Simulation summary

| crystal | symmetry | system | method | remark | result |
|---|---|---|---|---|---|
| cubic LiAg2Ge | #225 | (110) face, 4.5 Å thick layer | GGA-PBE | - | D(E) averaged from about 0.2 eV below to about 0.2 eV above E_F 0.345 states/eV per atom |
| triclinic In4Te3S3 | #1 | - | optB86b-vdW | doubtful: it includes the strain energy of another functional's geometry | excess enthalpy over a mechanical mixture of Imm2 In2S3 and Imm2 In2Te3 20.91 meV per atom |